{"formula": "CH₃C on the (111) surface of molybdenum", "xc": "rev-vdW-DF2", "shortest bond from adsorbate C to surface Mo [Å]": 2.11, "C-C bond length within the adsorbate [Å]": 1.51, "longest C-H bond length within the adsorbate [Å]": 1.15}
{"formula": "SiMe3Cl adsorbed on aminated monoclinic HfO2(001), with 3.8 bridging NH2 and 3.8 bridging OH per nm²", "case": "coverage 0.95 per nm², reacted: split into SiC3H9 (on N) and Cl (on Hf), 1 Si-Cl bond opened", "xc": "HSE06-D3//r²SCAN+rVV10", "remark": "not checked against measurements; the surface is metastable, as it has a lower form; other products may be lower", "reactive adsorption energy from the gas (negative if exothermic) [eV]": -1.26}
{"formula": "Pca2_1 Hf₀.₅Zr₀.₅O₂ (001) slab in vacuum (8 cation layers)", "case": "polar axis [001], Hf planes alternating with Zr planes, 1×2 cell, 1 × (O²⁻ adsorbed on the + face, O²⁻ removed from the − face) per 53 Å² cell", "xc": "r²SCAN+rVV10", "remark": "not checked against measurements; the k-mesh can miss a band edge", "ionisation energy (polarization's positive face) [eV]": 7.09, "ionisation energy (polarization's negative face) [eV]": 7.51, "electron affinity (polarization's positive face) [eV]": 3.56, "electron affinity (polarization's negative face) [eV]": 3.98, "calculated band gap (counting any surface states) [eV]": 3.53}
{"formula": "the gas-phase ion-pair formation e⁻ + 2-C4F8 → CF3CFCF⁺ (rearranged) + CF3⁻ + e⁻", "case": "parent molecule: (E)-octafluoro-2-butene", "xc": "ωB97M-V//ωB97X-D3(BJ)", "remark": "not checked against measurements", "thermochemical threshold energy at 0 K [eV]": 9.97}
{"formula": "the gas-phase ion-pair formation e⁻ + Al(vinyl)Cl2 → AlCl2⁻ + C2H3⁺ + e⁻", "xc": "CCSD(T)//ωB97X-D3(BJ)", "remark": "not checked against measurements", "thermochemical threshold energy at 0 K [eV]": 10.22}
{"formula": "hexagonal BN", "case": "antisite B on the N sublattice (B_N), at the measured lattice, charge 0, atom: B with 3 N at 1.45 to 1.47 Å, 2.9 Å from the defect", "xc": "PBEsol ΔSCF on r²SCAN geometries", "remark": "such values missed their lab check, which had only other elements", "core-level B 1s binding-energy shift (relative to the perfect crystal) [eV]": 0.07}
{"formula": "amorphous HfO₂ on an amorphous In₂O₃ substrate", "case": "In atom (bonded to 6 O at 2.09 to 2.38 Å; 5.1 Å into the amorphous In2O3 from the interface) in a stack", "xc": "HSE06 ΔSCF", "remark": "atoms' shifts narrowly missed their lab check; one small model of the interface", "core-level In 3d binding-energy shift (relative to the mean line inside the amorphous In2O3) [eV]": -0.31}
{"formula": "wurtzite-type AlN with calcium substituted on 16.7% and titanium on 16.7% of the cation sites", "case": "(0001) film, -3% epitaxial strain, one Al₃₂Ca₈Ti₈N₄₈ SQS supercell", "xc": "LDA", "remark": "the same calculation in r2SCAN+rVV10 missed its lab check", "optical permittivity perpendicular to c": 5.63, "optical permittivity along c": 5.86}
{"formula": "clean InP(110) surface", "case": "Ga atom (in C2H6Ga; bonded to 2 C, and to P of the surface) of reacted GaMe3 (split into C2H6Ga (on P) and CH3 (on In)), adsorption density 0.68 nm⁻²", "xc": "r²SCAN+rVV10", "remark": "other products may be lower", "bond length Ga-C [Å]": 1.96, "bond length Ga-P (to the surface) [Å]": 2.31, "height above the adsorbate-free surface's top heavy atom [Å]": 1.1}
{"formula": "Si(100)-(2×1):H with one H per dimer atom", "case": "reaction Ru(cymene)(chd) → Ru(cymene)* + chd (Ru(cymene)(chd) = (1,3-cyclohexadiene)(p-cymene)ruthenium), 1.18 nm² periodic slab model", "xc": "optB88-vdW//r²SCAN+rVV10", "remark": "r2SCAN+rVV10 missed its lab check on barriers; a lower path may exist; crowded by its periodic images", "activation barrier (from the adsorbed state) [eV]": 1.37, "transition-state energy (relative to the separated reactants) [eV]": 0.35}
{"formula": "hydroxylated (101) face of α-cristobalite SiO₂ with 4.9 OH nm⁻² present as single silanols", "case": "band of the O-H stretch of OH bonded to Si (2 modes per cell) at the reacting site before the step O-H* + Hf(MeCp)2Me(OMe) → O-Hf(MeCp)2(OMe)* + CH4, slab model with a cell area of 1.6 nm²", "xc": "r²SCAN+rVV10", "remark": "not checked against measurements", "infrared intensity (per cell, field normal to the surface) [km/mol]": 8.9}
{"formula": "cubic Ni₃Al", "sg": "Pm3̄m, no. 221", "case": "Cl interstitial (Clᵢ), preferred site, Cl chemical potential from Cl₂(g)", "xc": "PBEsol on rescaled r²SCAN geometries", "remark": "not checked against measurements; run without spin, though r2SCAN would give the crystal moments; the small cell strains the interstitial, raising its energy", "solution energy (without zero-point energy) [eV]": 3.56, "solution energy (with zero-point energy from r2SCAN) [eV]": 3.62}